Calculated properties

| compound | space group | case | theory | result | experiment |
|---|---|---|---|---|---|
| Al9Fe2Ba | P6/mmm, no. 191 | - | PET-OMat-S (machine-learned potential) | enthalpy of formation -0.3 eV atom⁻¹ | - |
| zinc-blende aluminium antimonide | - | (110) surface, 8.8 Å film | PBEsol+D3(BJ) | E_vac − E_CBM 4.2 eV | electron affinity 3.65 eV (single crystal, (110) face, photoelectric threshold minus gap) |